Computed values

At the LDA level, Ti5V3 (P4/mmm) shows a volume of 14.6 Å³ per atom.
According to HSE06, AlInGaBAs4 (Pm) (pressurized to 1.5 GPa) has a volume of 21.2 Å³ per atom.